First-principles data

PET-OMAD-S (machine-learned potential) predicts that HfPd2Te6 (R-3) (remark: doubtful: the cell and its end members may not have kept one structure) has an energy of mixing ΔE<sub>mix</sub> (reference states: PdTe<sub>2</sub> and HfTe<sub>2</sub>, both in space group P-3m1) of 122.2 meV per atom. rSCAN gives LiAgCaPbBr6 (R3) a m<sub>h</sub>* (harmonic average over directions) of 3.422 m0. r2SCAN+D3(BJ) predicts that LuYO<sub>3</sub> (P2<sub>1</sub>/m) has a V/N of 15.9 Å^3/atom. DFT-LDA gives Pt<sub>3</sub>Al (Pm-3m) (-3.6% (001) biaxial strain) a near-Fermi-level density of states (DOS, window half-width ≈ 0.2 eV) of 0.630 states/eV per atom, an average electron speed at the Fermi level of 3.999 10⁵ m/s, a strain energy E<sub>s</sub> of 50.54 meV per atom and an average of the two in-plane principal stresses (tension taken as positive) of -16.67 GPa. DFT (PBEsol) predicts that K3TeO4Cl (P-43m) (remark: without LO-TO splitting) has a top zone-centre optical mode of 760 cm⁻¹. DFT (PBEsol) gives ordered Sc<sub>0.25</sub>Ga<sub>0.25</sub>Al<sub>0.5</sub>N (Pm) (under an applied pressure of 4 GPa) a V/N of 11.3 Å^3/atom. HSE06 hybrid DFT predicts that Mg<sub>4</sub>Sc<sub>4</sub>ZnAg (Cmmm) has a V/N of 21.9 Å^3/atom. DFT (PBEsol) gives TaPdNi<sub>2</sub>Ge<sub>2</sub> (P4mm) a C13 of 167.3 GPa, a C33 of 291.8 GPa, a C44 of 53.57 GPa, a largest local spin magnetic moment μ<sub>spin</sub> of 0.112 μ_B, a VRH Poisson's ratio of 0.364 and a longitudinal sound velocity v<sub>l</sub> (polycrystalline) of 4.945 km/s. PET-MAD-S 1.6+D3(BJ) (machine-learned potential) gives KCl2F (P4/mmm) (remark: without LO-TO splitting) a top zone-centre optical mode of 482 cm⁻¹. DFT (PBEsol) predicts that La<sub>2</sub>NiZn (Amm2) has a V/N of 24.1 Å^3/atom. HSE12s gives Y<sub>2</sub>FeZnC (P4/mmm) (uniaxial strain ε = +1.2% along [110]) (remark: without LO-TO splitting) a top zone-centre optical mode of 700 cm⁻¹. r2SCAN+rVV10 predicts that Ag<sub>2</sub>CaSnSe<sub>4</sub> (I-42m) has an effective mass of electrons of 0.17 m0.